Computed values

| crystal | symmetry | case | theory | result |
|---|---|---|---|---|
| tetragonal NiAu₈ | I4/mmm | - | revTPSS | calculated energy band gap 0.00 eV |
| LuHf2Pt3Sn2Bi | C2221 | (010) surface | r²SCAN | E_surf 1.58 J/m^2 |